First-principles data

| crystal | system | method | remark | result |
|---|---|---|---|---|
| H(ads) on Ru(10-15) precovered by 1,3-cyclohexadiene at 1.8 molecules per nm² | 1.69 nm² cell, chd: 1,3-cyclohexadiene | rev-vdW-DF2 | - | shortest bond from adsorbate H to surface Ru 1.87 Å |
| AlH(CH3)* on RuAl(100) (Al-terminated) with 13.0 F per nm² pre-adsorbed | simulation cell of 1.07 nm² in the surface plane | rev-vdW-DF2 | a bond is so stretched that an adsorbate may be little more than its pieces; the layer rearranges into a higher form than its reference, and a lower one may exist | shortest bond from adsorbate H to surface Ru 1.61 Å; Al-C bond length within the adsorbate 1.92 Å; C-H bond length within the adsorbate 1.10 Å |